Relaxed structures from a DFT study of N on P's site at the P core of the 30° Shockley partial in InP (F-43m)

They can include metastable forms and reference structures, such as a clean host or a free molecule. Learned potentials proposed many of the starting structures, and made any amorphous part.

The defect in the dipole's cell (In288NP287, charge -2), relaxed in r2SCAN:
576
Lattice="22.3452 -20.4671 0.9988 21.172 20.4671 -0.9253 0 0 16.707" pbc="T T T"
P 13.011 9.789 -0.404
In 27.566 7.259 -0.254
P 27.554 9.821 -0.253
In 15.438 10.631 -0.273
In 29.952 10.741 -0.34
P 17.886 6.365 -0.227
P 25.159 6.39 -0.193
In 20.303 7.216 -0.191
P 20.287 9.775 -0.204
In 22.702 10.631 -0.198
P 15.47 13.195 -0.245
P 22.712 13.187 -0.157
In 17.896 14.044 -0.166
In 25.123 14.049 -0.194
In 25.22 3.832 -0.135
P 17.972 16.602 -0.07
P 25.167 16.599 -0.105
In 22.931 0.416 0.022
In 20.402 17.467 -0.045
P 13.301 -0.508 0.07
In 27.99 -2.982 0.234
In 13.195 -3.08 0.278
P 30.53 -7.235 0.393
N 11.133 -3.884 0.425
P 32.975 -3.742 0.37
In 32.949 -6.325 0.485
In 11.139 -6.088 0.452
P 8.798 -7.175 0.626
In 6.4 -2.992 0.764
In 35.417 -2.926 0.853
P 6.517 -0.441 0.935
In 4.167 0.434 0.972
P 42.947 -0.441 1.124
In 40.56 0.425 1.182
P 35.615 -0.392 1.285
P 4.434 2.986 1.256
In 6.908 3.763 1.345
P 6.938 6.345 1.441
In 35.924 3.899 1.521
P 35.966 6.451 1.558
In 9.368 7.187 1.618
P 9.827 -0.628 1.705
P 11.88 2.908 1.74
P 33.519 3.134 1.691
In 31.148 7.318 1.701
P 31.129 9.864 1.731
In 11.796 10.667 1.666
In 14.278 3.802 1.846
P 14.244 6.37 1.764
P 28.767 6.401 1.828
In 16.663 7.219 1.849
P 16.657 9.782 1.825
In 26.32 10.636 1.839
P 19.17 2.967 1.949
In 28.826 3.839 1.888
P 21.524 6.371 1.903
In 23.935 7.224 1.893
P 23.911 9.78 1.885
In 19.077 10.632 1.882
P 19.1 13.192 1.924
P 26.312 13.185 1.882
In 21.519 14.049 1.94
P 31.261 -0.453 1.978
P 26.428 2.974 1.956
In 21.582 3.814 1.965
P 21.587 16.606 2.038
In 24.009 17.474 2.006
P 16.877 -0.427 2.138
P 24.172 -0.444 2.104
In 12.064 0.359 2.142
In 19.287 0.413 2.108
In 26.57 0.418 2.069
In 16.991 -2.978 2.247
P 19.529 -17.481 2.304
In 21.942 -16.623 2.261
P 22.009 -14.062 2.342
P 19.578 -7.236 2.349
In 21.989 -6.394 2.335
P 14.576 -3.827 2.333
P 21.915 -3.839 2.254
In 10.067 -3.065 2.267
In 24.329 -2.997 2.266
In 33.504 0.667 2.333
In 17.2 -13.185 2.398
In 24.43 -13.218 2.353
P 24.448 -10.656 2.377
P 17.2 -10.632 2.421
In 19.609 -9.791 2.375
In 26.873 -9.822 2.423
P 26.858 -7.258 2.386
In 14.719 -6.372 2.433
P 29.23 -3.842 2.355
In 31.65 -2.951 2.394
In 12.342 -9.704 2.519
P 12.292 -7.136 2.514
In 29.279 -6.402 2.461
P 31.731 -10.695 2.565
P 34.165 -7.221 2.602
In 7.536 -6.412 2.719
In 36.6 -6.399 2.831
P 7.648 -3.887 2.772
P 36.661 -3.838 2.924
In 39.112 -3.008 3.026
In 7.912 0.319 3.025
P 3.011 -0.432 3.089
In 0.619 0.429 3.163
P 39.362 -0.457 3.251
In 36.974 0.377 3.357
P 8.131 2.888 3.45
P 37.096 2.963 3.571
In 34.761 7.317 3.646
P 10.585 6.305 3.737
In 10.572 3.711 3.758
In 32.378 4.001 3.804
P 32.342 6.53 3.792
In 12.999 7.203 3.833
P 13.009 9.783 3.774
In 29.924 10.675 3.838
In 27.555 7.242 3.919
P 27.525 9.794 3.923
In 15.433 10.635 3.903
P 15.461 13.201 3.931
P 15.522 2.966 3.97
P 30.035 2.974 3.962
In 17.942 3.812 4.026
In 25.211 3.821 4.036
P 17.888 6.372 3.951
P 25.151 6.378 3.979
In 20.306 7.221 3.987
P 20.291 9.78 3.972
In 22.707 10.636 3.977
P 22.723 13.194 4.02
In 17.889 14.044 4.015
In 25.136 14.056 3.985
In 30.12 0.393 4.104
P 22.809 2.965 4.059
P 17.956 16.603 4.12
P 25.222 16.613 4.065
In 20.384 17.467 4.135
P 27.731 -0.452 4.192
P 20.554 -0.439 4.179
In 15.629 0.413 4.22
In 22.952 0.411 4.175
P 23.142 -17.477 4.345
In 25.574 -16.629 4.346
P 18.26 -3.833 4.328
In 20.671 -2.992 4.32
P 13.212 -0.436 4.341
In 18.319 -16.627 4.401
P 25.638 -14.066 4.444
In 20.8 -13.212 4.435
P 23.207 -7.247 4.431
In 18.358 -6.385 4.43
P 25.559 -3.853 4.372
In 27.978 -2.996 4.416
P 18.389 -14.064 4.473
In 28.071 -13.234 4.512
P 20.814 -10.651 4.461
P 28.096 -10.663 4.525
In 15.988 -9.785 4.512
In 23.23 -9.806 4.46
P 15.957 -7.236 4.493
In 25.628 -6.411 4.462
P 32.988 -3.73 4.545
In 13.442 -2.986 4.469
P 13.573 -10.6 4.575
In 30.522 -9.806 4.633
P 30.533 -7.228 4.57
P 11.034 -3.778 4.601
In 11.119 -6.338 4.658
In 32.953 -6.316 4.661
P 8.735 -7.251 4.8
In 6.488 -3.017 4.904
In 35.457 -2.968 5.024
P 6.675 -0.458 5.128
In 33.585 0.66 5.131
In 4.266 0.42 5.172
P 42.898 -0.439 5.297
In 40.506 0.429 5.377
P 4.444 2.979 5.435
P 35.829 -0.466 5.488
In 6.893 3.801 5.505
P 6.935 6.37 5.611
In 35.947 3.909 5.669
P 35.968 6.46 5.718
In 9.368 7.196 5.795
In 11.796 10.669 5.841
P 11.836 2.88 5.934
P 33.56 3.112 5.862
P 14.23 6.355 5.946
In 31.137 7.305 5.903
P 31.127 9.843 5.915
In 14.264 3.784 6.032
In 28.812 3.833 6.03
P 28.756 6.391 6.001
In 16.655 7.212 6.026
P 16.652 9.777 5.999
In 26.315 10.627 6.021
P 19.191 2.974 6.123
P 26.416 2.968 6.128
In 21.6 3.819 6.142
P 21.529 6.375 6.079
In 23.939 7.223 6.068
P 23.906 9.777 6.064
In 19.075 10.627 6.058
P 19.101 13.187 6.097
P 26.306 13.177 6.067
In 21.52 14.047 6.115
P 31.463 -0.381 6.181
P 21.595 16.605 6.203
In 24.017 17.475 6.17
P 24.143 -0.451 6.284
P 16.97 -0.438 6.256
In 19.357 0.422 6.255
In 26.532 0.413 6.264
In 21.932 -16.621 6.438
P 21.904 -3.84 6.422
In 17.088 -2.989 6.434
In 24.32 -3.002 6.439
P 19.515 -17.478 6.481
P 22.003 -14.06 6.52
In 24.424 -13.211 6.529
In 19.606 -9.79 6.548
P 19.574 -7.235 6.521
In 21.986 -6.395 6.511
P 14.704 -3.861 6.514
P 29.253 -3.818 6.53
In 12.094 0.379 6.537
In 17.204 -13.185 6.57
P 17.197 -10.632 6.594
P 24.447 -10.649 6.554
In 26.874 -9.812 6.606
P 26.865 -7.247 6.564
In 14.751 -6.409 6.591
In 29.289 -6.384 6.637
In 31.677 -2.907 6.57
P 31.73 -10.69 6.742
In 12.373 -9.818 6.693
P 12.357 -7.277 6.681
P 34.162 -7.219 6.779
In 7.54 -6.449 6.915
In 9.942 -3.107 6.877
In 36.597 -6.402 7.02
P 7.542 -3.91 7.02
P 36.649 -3.842 7.131
In 39.092 -2.99 7.213
P 2.997 -0.43 7.231
In 0.608 0.431 7.303
In 7.676 0.423 7.33
P 39.3 -0.435 7.46
In 36.911 0.467 7.605
P 8.093 2.952 7.625
P 9.942 -0.647 7.77
P 37.089 3.026 7.761
In 34.763 7.271 7.833
P 10.578 6.312 7.915
In 10.568 3.723 7.963
In 32.359 3.904 7.955
P 32.35 6.455 7.962
In 12.995 7.208 8.014
P 13.008 9.787 7.95
In 29.914 10.651 8.019
P 15.558 2.972 8.139
P 29.993 2.998 8.13
P 17.897 6.387 8.126
In 27.551 7.224 8.1
P 20.289 9.784 8.15
P 27.518 9.777 8.102
In 15.436 10.629 8.081
P 15.469 13.193 8.108
In 30.168 0.45 8.211
P 22.816 2.967 8.241
In 17.966 3.832 8.195
In 25.22 3.82 8.217
P 25.146 6.374 8.159
In 20.315 7.228 8.162
In 22.704 10.634 8.156
P 22.71 13.189 8.2
In 17.895 14.044 8.187
In 25.122 14.043 8.168
P 27.774 -0.438 8.341
P 17.973 16.602 8.283
P 25.156 16.594 8.26
In 20.405 17.467 8.31
P 20.555 -0.436 8.369
In 15.856 0.433 8.362
In 22.95 0.412 8.365
P 23.139 -17.476 8.517
In 25.57 -16.626 8.523
P 18.3 -3.839 8.533
P 25.56 -3.844 8.548
In 20.7 -2.989 8.51
P 13.525 -0.49 8.459
In 18.327 -16.613 8.585
P 25.634 -14.063 8.616
In 20.798 -13.203 8.614
P 20.81 -10.642 8.638
In 23.228 -9.8 8.638
P 23.207 -7.24 8.608
In 18.364 -6.392 8.613
In 25.629 -6.403 8.639
In 13.542 -3.044 8.63
In 27.983 -2.984 8.586
P 18.386 -14.051 8.654
In 28.07 -13.241 8.698
P 28.094 -10.668 8.705
In 15.987 -9.8 8.695
P 15.963 -7.249 8.676
P 30.528 -7.23 8.748
P 32.973 -3.74 8.724
P 13.581 -10.649 8.778
In 30.519 -9.808 8.811
In 11.181 -6.556 8.822
In 32.949 -6.322 8.839
P 11.22 -4.047 8.841
P 8.743 -7.281 8.987
In 6.383 -2.997 9.132
In 35.417 -2.923 9.205
P 6.427 -0.447 9.347
In 4.088 0.448 9.387
P 42.931 -0.44 9.461
In 40.547 0.429 9.525
P 35.614 -0.388 9.635
P 4.415 2.993 9.624
In 6.882 3.79 9.723
P 6.93 6.361 9.804
In 35.921 3.903 9.88
P 35.958 6.456 9.926
P 9.994 -0.664 10.025
P 33.517 3.134 10.047
In 9.364 7.193 9.981
In 11.795 10.668 10.02
P 11.899 2.906 10.085
P 14.248 6.377 10.118
In 31.143 7.287 10.059
P 31.132 9.827 10.088
In 14.303 3.813 10.201
In 28.822 3.825 10.244
P 28.76 6.383 10.183
In 16.669 7.226 10.206
In 23.942 7.229 10.248
P 16.658 9.787 10.18
P 23.911 9.783 10.24
In 19.079 10.634 10.238
In 26.32 10.637 10.198
P 26.322 13.188 10.24
P 31.259 -0.451 10.334
P 19.195 2.978 10.301
P 26.424 2.966 10.312
In 21.602 3.825 10.319
P 21.532 6.381 10.257
P 19.098 13.193 10.278
In 21.516 14.048 10.298
In 26.568 0.412 10.425
P 21.586 16.603 10.397
In 24.009 17.469 10.384
P 17 -0.435 10.483
P 24.168 -0.445 10.463
In 12.268 0.381 10.484
In 19.378 0.427 10.461
In 21.936 -16.619 10.616
P 21.91 -3.836 10.618
In 17.11 -2.988 10.63
In 24.327 -2.998 10.624
P 19.523 -17.478 10.657
P 22.003 -14.058 10.695
In 24.425 -13.214 10.708
P 24.443 -10.652 10.73
In 19.603 -9.789 10.732
P 26.854 -7.257 10.742
P 19.575 -7.233 10.709
In 21.987 -6.392 10.692
P 14.732 -3.868 10.725
P 29.225 -3.841 10.709
In 31.646 -2.951 10.748
In 33.503 0.667 10.689
In 17.195 -13.186 10.756
P 17.193 -10.632 10.784
In 26.87 -9.822 10.786
In 14.764 -6.416 10.778
In 29.275 -6.4 10.816
P 31.728 -10.692 10.919
In 12.386 -9.851 10.901
P 12.386 -7.32 10.91
In 10.008 -3.117 10.903
P 34.163 -7.219 10.955
In 7.555 -6.417 11.094
In 36.599 -6.398 11.184
P 7.585 -3.874 11.176
P 36.659 -3.837 11.276
In 39.11 -3.007 11.377
In 7.865 0.332 11.365
P 2.924 -0.439 11.46
In 0.556 0.436 11.518
P 39.359 -0.456 11.601
In 36.971 0.38 11.709
P 8.16 2.884 11.785
P 37.093 2.966 11.93
In 34.765 7.308 12.037
In 10.61 3.704 12.13
P 10.59 6.3 12.084
P 13.009 9.785 12.127
In 32.378 3.998 12.164
P 32.342 6.526 12.156
In 13.002 7.206 12.19
In 29.924 10.669 12.186
P 15.549 2.972 12.318
P 30.034 2.973 12.321
P 17.899 6.382 12.304
P 25.152 6.378 12.335
In 20.315 7.228 12.341
In 27.556 7.24 12.273
P 20.297 9.786 12.327
P 27.526 9.791 12.276
In 15.433 10.636 12.258
In 22.712 10.641 12.334
P 15.458 13.202 12.285
In 25.14 14.066 12.341
P 22.812 2.968 12.419
In 17.96 3.823 12.374
In 25.213 3.822 12.393
P 22.728 13.198 12.374
In 17.886 14.044 12.369
P 25.242 16.617 12.439
In 15.742 0.419 12.532
In 22.963 0.414 12.544
In 30.118 0.392 12.462
P 17.95 16.602 12.473
In 20.377 17.466 12.491
P 13.376 -0.46 12.618
P 27.728 -0.452 12.552
P 20.569 -0.436 12.564
P 23.129 -17.473 12.701
In 25.562 -16.621 12.719
P 25.556 -3.851 12.732
P 18.28 -3.833 12.748
In 20.687 -2.989 12.704
In 18.315 -16.624 12.756
P 18.385 -14.061 12.831
P 25.632 -14.06 12.799
In 20.797 -13.208 12.79
P 20.81 -10.647 12.817
In 23.227 -9.803 12.816
P 23.204 -7.244 12.789
In 18.365 -6.385 12.801
In 25.625 -6.409 12.819
In 13.489 -3.019 12.791
In 27.976 -2.996 12.773
In 28.072 -13.247 12.891
P 28.096 -10.672 12.885
In 15.988 -9.786 12.884
P 15.965 -7.237 12.873
P 30.532 -7.229 12.923
P 32.987 -3.73 12.897
P 13.579 -10.611 13.01
In 30.52 -9.808 12.99
In 11.171 -6.435 12.978
In 32.951 -6.316 13.015
P 11.135 -3.912 13.045
P 8.754 -7.261 13.16
In 6.499 -2.944 13.326
In 35.456 -2.968 13.377
P 6.604 -0.405 13.482
In 4.223 0.414 13.51
In 33.587 0.659 13.488
P 42.873 -0.44 13.664
In 40.488 0.428 13.736
P 35.832 -0.468 13.842
P 4.442 2.974 13.789
In 6.922 3.721 13.889
In 35.948 3.908 14.035
P 6.946 6.316 13.971
P 35.973 6.457 14.101
In 9.368 7.181 14.148
P 33.562 3.11 14.22
In 11.794 10.666 14.195
P 9.843 -0.755 14.3
P 11.878 2.89 14.272
P 14.243 6.363 14.296
In 31.141 7.324 14.262
P 31.13 9.866 14.273
In 14.278 3.791 14.38
In 28.813 3.843 14.387
P 21.53 6.375 14.435
P 28.762 6.403 14.358
In 16.661 7.218 14.38
In 23.941 7.226 14.425
P 16.656 9.781 14.353
P 23.914 9.781 14.419
In 19.077 10.629 14.413
In 26.324 10.637 14.376
P 26.318 13.185 14.416
P 31.465 -0.381 14.537
P 19.184 2.971 14.482
P 26.418 2.974 14.486
In 21.593 3.818 14.499
P 19.102 13.188 14.45
In 21.519 14.048 14.467
In 24.009 17.475 14.522
P 16.944 -0.435 14.642
In 19.335 0.418 14.631
In 26.533 0.418 14.626
P 21.588 16.603 14.557
P 24.144 -0.446 14.655
In 12.046 0.333 14.68
P 19.51 -17.479 14.835
In 21.926 -16.619 14.795
P 21.911 -3.839 14.801
In 17.024 -2.985 14.825
In 24.325 -2.998 14.805
P 22.002 -14.058 14.873
In 17.206 -13.18 14.933
In 24.423 -13.209 14.887
P 24.448 -10.647 14.907
In 19.608 -9.788 14.911
P 19.575 -7.233 14.893
P 26.867 -7.248 14.918
In 14.737 -6.375 14.949
In 21.986 -6.394 14.874
P 14.618 -3.832 14.938
P 29.255 -3.819 14.883
In 31.678 -2.907 14.924
P 17.199 -10.628 14.965
In 26.876 -9.814 14.961
In 29.29 -6.384 14.992
P 31.73 -10.701 15.093
In 12.355 -9.733 15.102
P 12.326 -7.176 15.12
P 34.161 -7.222 15.132
In 7.544 -6.411 15.267
In 10.083 -3.06 15.33
In 36.596 -6.403 15.374
P 7.638 -3.885 15.4
P 36.647 -3.844 15.484
In 39.09 -2.993 15.568
P 2.974 -0.432 15.579
In 8.034 0.287 15.7
In 0.598 0.434 15.662
P 39.303 -0.439 15.826
In 36.914 0.459 15.964
P 8.159 2.88 15.999
P 37.095 3.015 16.118
In 34.756 7.307 16.198
In 10.592 3.719 16.303
In 32.363 3.917 16.31
P 10.591 6.312 16.263
P 32.352 6.47 16.318
In 13.002 7.211 16.362
P 15.52 2.934 16.496
P 29.998 3.006 16.484
In 30.173 0.457 16.565
P 22.815 2.972 16.598
In 17.93 3.801 16.55
P 20.529 -0.433 16.745
P 27.781 -0.435 16.696
In 15.677 0.368 16.708
P 23.14 -17.474 16.868
In 18.33 -16.616 16.941
In 25.576 -16.626 16.873
P 18.267 -3.831 16.904
P 25.571 -3.843 16.904
In 20.674 -2.986 16.872
P 18.394 -14.055 17.009
P 25.638 -14.064 16.968
In 28.081 -13.256 17.044
In 20.804 -13.206 16.97
P 20.818 -10.646 16.994
In 23.234 -9.802 16.993
P 15.94 -7.221 17.045
P 23.214 -7.243 16.964
In 18.347 -6.385 16.976
In 25.633 -6.402 16.992
P 28.099 -10.68 17.054
In 15.983 -9.772 17.056
P 13.572 -10.604 17.159
In 30.521 -9.814 17.162
